First-principles data

At the GLLB-SC level, ZnCd2Cl6 (P-3m1) (+4.5% uniaxial strain along [11-20]) (remark: doubtful) shows a hole effective mass mh* harmonically averaged over directions of 1.432 m₀. At the MACE-MPA-0 (machine-learned potential) level, TaNb4C2N3 (P-6m2) (remark: without LO-TO splitting) shows an ω_max(Γ) of 573 1/cm. At the GGA-PBEsol level, TiTaO4 (I41md) (remark: doubtful: it includes the strain energy of another functional's geometry) shows a ΔE (vs. Cmc21 phase) of -172.1 meV atom⁻¹. According to GGA-PBEsol, TaSiC2 (P3m1) (-0.5% biaxial strain in the (0001) plane) has a cell volume per atom of 12 A^3/atom.